formula  symmetry  case  method  result
W2MoSi5C8  R3m  -  WC  density of states within about 0.4 eV of the Fermi energy 0.337 states/eV per atom
MgFeRhPt  F-43m  substitutional Zn on the Rh site, 1 of 8 replaced  DFT-r2SCAN  density of states within about 0.4 eV of the Fermi energy 0.622 states/eV per atom; spin polarisation in the vicinity of the Fermi level -54.03 %; net μ_spin per cell 34.41 μ_B; highest spin moment of any atom 3.514 μ_B
CaPd2Sb  Pnma  -  r2SCAN-L  density of states within about 0.4 eV of the Fermi energy 0.324 states/eV per atom
Cu4NiSi2S7  P1  substitutional Cd on the Cu site (site 2 of 2), 1 of 8 replaced  DFT-r2SCAN  density of states within about 0.4 eV of the Fermi energy 0.175 states/eV per atom; spin polarisation in the vicinity of the Fermi level -57.25 %; net μ_spin per cell 3 μ_B; highest spin moment of any atom 1.174 μ_B